crystal, space group, case, functional, remark, result
hexagonal titanium carbosilicide (Ti₃SiC₂), "P6₃/mmc, No. 194", "vacancy-mediated Zr diffusion, replacing silicon, with a silicon-site vacancy as its partner", PBEsol on r2SCAN geometries, not checked against measurements, solute–vacancy binding enthalpy at 0 K (positive when the pair is bound) -0.05 eV
cubic OsAl, "Pm3̄m, No. 221", "vacancy-mediated Sc diffusion, Sc substituting for Os together with an Os vacancy as the initial state, whose lowest-energy solute-vacancy complex places Sc on an Al site", RPBE on r2SCAN geometries, not checked against measurements; the host rearranges differently round the pair and the lone vacancy, solute–vacancy binding enthalpy at 0 K (positive when the pair is bound) 0.15 eV
4H-SiC, P63mc, "Ti on Si's site next to interstitial F, 4H polytype, charge +1, on the Si site with 4 C at 1.88 to 1.89 Å", r²SCAN, such values missed their lab check, "initial-state C 1s core-level shift (CLS) in binding energy vs. pristine bulk, mean over 3 atoms 2.1 Å from the defect centre -0.02 eV; initial-state C 1s BE shift vs. pristine bulk (one atom, 2.4 Å from defect center) 2.17 eV; initial-state C 1s BE shift vs. pristine bulk (one atom, 3.0 Å from defect center) 1.59 eV; initial-state Si 2p BE shift vs. pristine bulk (one atom, 3.1 Å from defect center) 0.31 eV; initial-state Si 2p core-level binding energy shift relative to the pristine crystal, averaged over 2 atoms at 3.2 Å from the defect center (lower value of 2 inequivalent site types at that distance) 0.31 eV; Si 2p BE(defective) − BE(pristine), initial state only, 3-atom mean for the higher-valued of 2 kinds of site at 3.2 Å from the defect centre 0.47 eV"
A-type lanthanum sesquioxide, -, "defect pair of N at the O position and a vacancy on the O sublattice, charge 0, spin 1/2, on the O site with 6 La at a mean 2.73 Å and the O site with 4 La at a mean 2.39 Å, about Cs symmetry, nucleus: O with 4 La at 2.30 to 2.45 Å, 2.3 Å from the atom with the most spin", HSE, -, smallest-magnitude principal value of the ¹⁷O hyperfine tensor -3.96 MHz; principal component of A(¹⁷O) with the second-largest magnitude -4.01 MHz; principal component of A(¹⁷O) with the largest absolute value -6.13 MHz; A_iso^core(¹⁷O) 0.44 MHz
NiSi, Pnma, "Ge-O pair (Ge on Si's site and O off-centre on a vacant Ni site), MnP type structure, 96-site supercell, 2.86 Å apart, on lattice sites 2.39 Å apart, sharing no host neighbours, O beside 3 Si", r²SCAN, not checked against measurements; may include binding to the vacancy beside O, binding energy (positive for attraction) 0.172 eV
amorphous indium gallium zinc oxide (In:Ga:Zn = 5:1:3 in atomic ratio) with interstitial oxygen, -, "average over sites, Fermi energy at the conduction band bottom, with respect to ½O₂", r²SCAN, "a learned potential made the glass; not checked against measurements, and a related check on crystals missed", energy required to form the defect in charge state -2 -0.55 eV
indium monoantimonide-I, -, I at the Sb position, r2SCAN+rVV10 with HSE06 band edges, this method missed its lab check, highest stable defect charge state 2 e; lowest thermodynamically stable charge state 0.00 e
HfZrO4, Pc, "Ga on Hf's site next to interstitial H, an ordered alloy, in its lowest form at each charge", DD-r2SCAN, not checked against measurements, "relaxation volume at charge -2, Fermi level at the top of the valence band 3.1 Å^3; V_rel (q = -2, EF = CBM) -1.2 Å^3; strain derivative of the defect formation energy, dE_f/dε, for biaxial tension in the (001) plane, q = -2, EF at the VBM -45 meV/%; slope of defect formation energy vs. tensile strain, uniaxial stress along [100], charge -2, Fermi level at the valence band edge 36 meV/%"
zinc-blende boron nitride, -, "Fe at the B position, spin magnetic moments of 0 and 1 μB in charge states +1 and 0, respectively, metastable in charge state 0", HSE, a lower electronic state was found; such values missed their lab check, "Franck–Condon relaxation energy in charge state +1 after a vertical transition from charge state 0 0.59 eV; Huang-Rhys parameter for charge state +1, from the relaxed geometry of charge state 0 7.4; effective phonon energy ħΩ in charge state +1, along the +1/0 configuration coordinate 68 meV; Franck–Condon relaxation energy in charge state 0 after a vertical transition from charge state +1 0.60 eV; Huang-Rhys parameter for charge state 0, from the relaxed geometry of charge state +1 7.3; effective phonon energy ħΩ in charge state 0, along the +1/0 configuration coordinate 70 meV"
an extra Ti atom in amorphous Si4O5N2, -, "charge 0, mean over cells", r2SCAN+rVV10 on r2SCAN geometries, not checked against measurements; a learned potential made the glass; an electronic state is unsure, "migration energy barrier to a distance of 10 Å, referenced to the lowest site 2.98 eV"
gas-phase dissociative ionization e⁻ + IrH(chd) → IrH + chd⁺ + 2 e⁻, -, "chd: 1,3-cyclohexadiene", CCSD(T)//ωB97X-D3(BJ), not checked against measurements; some of this molecule's thresholds have a large triples correction, thermodynamic threshold energy at 0 K 11.39 eV
"shorted FeCAP made of (001)-oriented Pca21 ZrO₂ and (111)-oriented, titanium-terminated TiN electrodes", -, "8 cation planes thick, rock-salt TiN strained to fit the film, abrupt single-domain model, polarization counted from cubic fluorite, with 1/2 O added for each outermost cation at its top interface, polarized away from the top interface", spin-polarized r2SCAN+rVV10 on geometries relaxed without spin, not checked against measurements; includes any change in the interface's reconstruction, "uncorrected ΔEox (stoichiometric → oxidised interface, vs. O₂ at 0 K) -5.69 eV per O added"
(111)-oriented polar orthorhombic ZrO₂ (space group Pca2_1) between short-circuited (0001)-oriented ruthenium electrodes, -, "6 cation planes thick, hcp Ru strained to fit the film, abrupt single-domain model, polarization counted from cubic fluorite, with 1/2 O removed for each outermost cation at its top interface, polarized toward the top interface", LDA on r2SCAN+rVV10 geometries, the same calculation in HSE06 missed its lab check, Schottky barrier for electrons ΦBn (P away from the contact) 1.27 eV; EC − EF at the interface that the polarisation points towards 1.15 eV; hole barrier Φh at the interface with negative bound polarization charge 2.51 eV; EF − EV at the interface that the polarisation points towards 2.63 eV
sublimation 1/2 Hf2(C6H15NSi)2(NMe2)4(s) → HfC10H27N3Si(g) (C6H15NSi has SMILES CC[Si]([N-2])(CC)CC), -, "molecular crystal, space group P21/c, Z = 2 in the primitive cell, hypothetical structure based on the Ti analogue", r2SCAN-D4//rev-vdW-DF2, the same calculation in rev-vdW-DF2 missed its lab check on differences between like compounds, energy of sublimation in the static-lattice approximation 344.9 kJ/mol; heat of sublimation at 298 K 342.6 kJ/mol
Ni2Si, Pnma, "Co on Si's site, rich limits set by the pure elements or spontaneous vacancies, ignoring other compounds", r²SCAN, not checked against measurements, "solution energy of Co under Ni-rich conditions, relative to bulk Co 0.12 eV; solution energy of Co under Si-rich conditions, relative to bulk Co 1.70 eV"
orthorhombic hafnium(IV) oxide (HfO₂), "Pca2₁, No. 29", "polar orthorhombic, shortest axis b and longest a, shear system (001)[010], other five stress components relaxed", r²SCAN, -, small-strain shear modulus 100 GPa